Calculated properties

## ScCoAl5 (No. 123)
r2SCAN meta-GGA results
bulk modulus B: 109 GPa